DFT results

r²SCAN predicts that Rh2AlB2 [I4/mmm] has a mean density of states in a window of roughly ±0.2 eV centred on EF of 0.331 states/eV per atom, an orientationally averaged unscreened plasma frequency of 4.214 eV, a basal-plane Drude plasma energy ħω_p of 4.761 eV, an unscreened plasma frequency along c of 2.815 eV, an orientation-averaged ρλ product of 13.70 10⁻¹⁶ Ω m² and a resistivity–mean free path product in the basal plane of 10.68 10⁻¹⁶ Ω m².

GGA-PBEsol predicts that In5AlN5As [P3m1] has a mean density of states in a window of roughly ±0.4 eV centred on EF of 0.141 states/eV per atom, a G_VRH of 33.62 GPa, a modulus of elasticity (Hill average) of 91.96 GPa, a stiffness matrix element C11 of 177.2 GPa, a stiffness matrix element C12 of 84.43 GPa and a stiffness matrix element C13 of 76.58 GPa.

HSE06 gives Mn2OsSi [F-43m] (remark: not the ground state) a net magnetization of 2.0 Bohr magnetons per atom.

LDA (VWN) gives zirconium monosulfide [P4/nmm] (biaxially strained by -1% in the (001) plane) a mean density of states in a window of roughly ±0.2 eV centred on EF of 0.722 states/eV per atom and an average electron speed at the Fermi level of 4.284 10⁵ m/s.